Simulation summary

| crystal | system | theory | remark | ⁷¹Ga QCC (C_Q) [MHz] |
|---|---|---|---|---|
| amorphous Ga<sub>2</sub>O<sub>3</sub> (a-Ga<sub>2</sub>O<sub>3</sub>) | Ga atom (bonded to 4 O; 3.59 Å from the defect) at an O vacancy (charge +2; the missing O was bonded to 3 Ga; nearest metals Ga at 2.4 Å, Ga at 2.7 Å, Ga at 2.8 Å, Ga at 3.0 Å and Ga at 3.0 Å) | LAK on r²SCAN geometries | such values missed their lab check; a learned potential made the glass | -6.1 |